Formula  Space group  System  Method  Remark  Result
Mn$_{2}$CoGe  P4/mmm, tetragonal  ε$_{biax}$ = -1.5% in the (001) plane  PBEsol  -  density of states N(E) averaged over approximately E$_{F}$ ± 0.2 eV 0.908 states/eV per atom; average electron speed at the Fermi level 2.216 10⁵ m/s; spin polarization around the Fermi energy -17.06 %; max. atomic spin moment m$_{s}$ 2.140 μB; magnetocrystalline anisotropy energy (positive for an easy axis) 0.067 meV per atom; MAE density (easy axis if positive) 0.949 MJ/m³
Ba$_{4}$Ga  I4/m, tetragonal  -  r2SCAN  -  density of states N(E) averaged over approximately E$_{F}$ ± 0.2 eV 0.829 states/eV per atom; Hill shear modulus 6.24 GPa; Young's modulus (Voigt–Reuss–Hill average) 15.84 GPa; C$_{11}$ 14.86 GPa; C$_{12}$ 10.47 GPa; C$_{13}$ 5.78 GPa
TaNbPd  P4/nmm  -1.5% biaxial strain in the (001) plane  LDA  -  density of states N(E) averaged over approximately E$_{F}$ ± 0.2 eV 0.734 states/eV per atom
PdO2F  C2221  +1.5% biaxial strain in the (010) plane  LDA  -  density of states N(E) averaged over approximately E$_{F}$ ± 0.2 eV 0.494 states/eV per atom
Ba$_{2}$PtO$_{2}$F$_{2}$  I4/mmm, tetragonal  -  MN15-L  -  density of states N(E) averaged over approximately E$_{F}$ ± 0.2 eV 0.247 states/eV per atom
Sn2Si2CGe3  Cmm2  +1.5% shear strain between [001] and [010]  r2SCAN  -  density of states N(E) averaged over approximately E$_{F}$ ± 0.2 eV 0.112 states/eV per atom; E(ε) − E(0) 0.851 meV per atom; shear stress component 0.854 GPa
Ba$_{2}$InP$_{2}$  Cmc2$_{1}$, orthorhombic  -  r2SCAN  doubtful  density of states N(E) averaged over approximately E$_{F}$ ± 0.2 eV 0.277 states/eV per atom
SrCa$_{3}$Ag$_{4}$  P3m1, trigonal  in the SrCa$_{3}$Cu$_{4}$ lattice  HISS  -  density of states N(E) averaged over approximately E$_{F}$ ± 0.2 eV 0.516 states/eV per atom